First-principles data

| crystal | space group | case | functional | remark | result | lab value |
|---|---|---|---|---|---|---|
| ordered Mg0.5Cd0.5S0.5Se0.5 | P63mc | - | SCAN | - | hole mass (harmonic mean over directions) 0.418 m_e | - |
| ordered ScSi0.5Ge0.5Se3 | R3 | under biaxial strain of -3% in the (0001) plane | r2SCAN+D3(BJ) | - | volume 23.5 Å³ per atom | - |
| Li2HgSnSeTe3 | Cm | uniaxial strain ε = +2.4% along [010] | r2SCAN meta-GGA | - | theoretical band gap 0.71 eV | - |
| Cu3Au-type Ni3Sn | - | - | PET-OMAD-S (machine-learned potential) | without LO-TO splitting | highest zone-center phonon frequency 258 cm⁻¹ | - |
| Nb2GaC MAX phase | P63/mmc | - | HSE06 hybrid DFT | - | volume 14.3 Å³ per atom | - |
| Hg3SSe2 | P3m1 | - | Stillinger-Weber (force field) | - | volume 27.1 Å³ per atom | - |
| Cu3Au-type NbIr3 | - | uniaxial strain ε = +3% along [111] | HSE06 hybrid DFT | without LO-TO splitting | highest zone-center phonon frequency 193 cm⁻¹ | - |
| CaPbF6 | R-3 | - | GGA-PBEsol | doubtful: it relaxed to a cell whose proportions differ from the given one's by over 8% | hole mass (harmonic mean over directions) 7.846 m_e; shear modulus (Hill average) 11.00 GPa; Young's modulus (Hill average) 21.78 GPa; elastic constant C11 20.08 GPa; elastic constant C12 -9.16 GPa | - |
| Ge3C | R3m | uniaxial strain ε = -1.5% along [11-20] | HSE06 hybrid DFT | - | theoretical band gap 0.00 eV | - |
| ordered BiSeI0.5Br0.5 | Pm | +2.4% [001] uniaxial strain, lateral dimensions fixed | rVV10 | without LO-TO splitting | highest zone-center phonon frequency 163 cm⁻¹ | - |
| Al3P2As | C222 | - | r2SCAN meta-GGA | without LO-TO splitting | highest zone-center phonon frequency 447 cm⁻¹ | - |
| Ba3As2P4N8O6 | P-1 | uniaxial strain ε = -1.2% along [001] | r2SCAN meta-GGA | without LO-TO splitting | highest zone-center phonon frequency 1180 cm⁻¹ | - |
| RbKS | F-43m | - | PET-MAD-S 1.6 (machine-learned potential) | - | formation energy -1.26 eV per atom | - |
| Al4P2BiSb | P-4m2 | - | PET-OMAD-S (machine-learned potential) | - | elastic constant C44 38.79 GPa; Poisson's ratio (Hill average) 0.295; longitudinal speed of sound in a polycrystal 4.912 km/s; transverse speed of sound in a polycrystal 2.650 km/s; elastic Debye temperature 301.4 K | - |
| Zr2ZnAl3 | R-3m | - | GGA-PBEsol | - | resistivity at 300 K 23.5 μΩ cm | - |
| MgHg2S3 | Immm | - | GGA-PBEsol | - | bulk modulus 79 GPa | - |
| Co2Si | P-62m | - | PBEsol+DMFT | - | theoretical band gap 0.00 eV | Co2Si (Pnma): band gap = 0 eV (metallic, no gap) |
| Hf2TiS4Se2 | Cm | - | HSE06+D3(BJ) | - | bulk modulus 46 GPa | - |
| Hf3Bi2 | R-3m | - | r2SCAN meta-GGA | - | theoretical band gap 0.00 eV | - |
| RuAl2 | Fddd | under biaxial strain of +0.5% in the (100) plane | r2SCAN meta-GGA | - | lowest optical phonon at the zone centre (negative if imaginary) 132.3 cm⁻¹ | - |
| MgAlNS | P4/mmm | - | PET-OMat-S+D3(BJ) (machine-learned potential) | - | volume 12.6 Å³ per atom | - |
| LaMnGa | P4/nmm | - | GGA-PBEsol | not the ground state | density of states within about 0.2 eV of the Fermi level 0.919 states/eV per atom; spin polarisation near the Fermi level -40.76 %; shear modulus (Hill average) 20.46 GPa; Young's modulus (Hill average) 55.25 GPa; elastic constant C11 103.8 GPa; elastic constant C12 40.21 GPa | - |
| MgTaIrZn | F-43m | - | SevenNet-0 (machine-learned potential) | - | formation energy -0.32 eV per atom | - |
| Zn6Te5S | Cm | +2% biaxial strain in the (001) plane | PET-MAD-S 1.6+D3(BJ) (machine-learned potential) | - | lowest optical phonon at the zone centre (negative if imaginary) 38.64 cm⁻¹ | - |